Computed values

Crystal & Case & Functional & Remark & Result \\
\hline
Si$_{3}$Ge (P-4m2) doped with magnesium to 7.5×10²⁰ cm⁻³ (6.25% of the germanium sites) & neutral dopants arranged periodically in an ordered alloy, fixed undoped r2SCAN cell, without spin-orbit interaction & TASK on r2SCAN geometries & not checked against measurements; its carriers are neither clearly free nor bound; the valence band edge is ill-defined & shift on doping of the lowest level into which the valence band edge splits -0.654 eV; spectral weight of the lowest level into which the valence band edge splits 23 %; shift on doping of the second-lowest level into which the valence band edge splits 0.307 eV; spectral weight of the second-lowest level into which the valence band edge splits 75 % \\
2H-WS2 (P63/mmc) with Ru on 4.17% of the W sites (7.7×10²⁰ cm⁻³) & bulk layered crystal, periodic array of neutral dopants, at the undoped r2SCAN+rVV10 lattice, site symmetry mm2, no spin-orbit coupling & LAK on r2SCAN+rVV10 geometries & not checked against measurements; another form is close in energy, and other methods may prefer it; the valence band edge is ill-defined & shift on doping of the lowest level into which the valence band edge splits -0.171 eV; spectral weight of the lowest level into which the valence band edge splits 66 %; shift on doping of the second-lowest level into which the valence band edge splits 0.188 eV; spectral weight of the second-lowest level into which the valence band edge splits 28 % \\
MgZnO$_{2}$ (Pmc21) with 6.25% of the O sites occupied by H (2.6×10²¹ cm⁻³) & ordered alloy, periodic array of neutral dopants, site beside 2 Mg and 2 Zn, at the undoped r2SCAN lattice, site symmetry m, no spin-orbit coupling & LAK on r2SCAN geometries & not checked against measurements; another form is close in energy, and other methods may prefer it & shift on doping of the lowest level into which the valence band edge splits -0.520 eV; spectral weight of the lowest level into which the valence band edge splits 9 %; shift on doping of the second-lowest level into which the valence band edge splits -0.094 eV; spectral weight of the second-lowest level into which the valence band edge splits 71 %; shift on doping of the third-lowest level into which the valence band edge splits 5.081 eV; spectral weight of the third-lowest level into which the valence band edge splits 7 % \\
heavily vanadium-doped silicon (Fd-3m, 3.12% of sites substituted, 1.5×10²¹ cm⁻³) & neutral dopants in a periodic supercell, undoped r2SCAN lattice parameters, without SOC & LAK on r2SCAN geometries & not checked against measurements; its carriers are neither clearly free nor bound; the valence band edge is ill-defined & shift on doping of the lowest level into which the valence band edge splits (minority spin) -0.658 eV; spectral weight of the lowest level into which the valence band edge splits (minority spin) 18 %; shift on doping of the second-lowest level into which the valence band edge splits (minority spin) 0.122 eV; spectral weight of the second-lowest level into which the valence band edge splits (minority spin) 72 % \\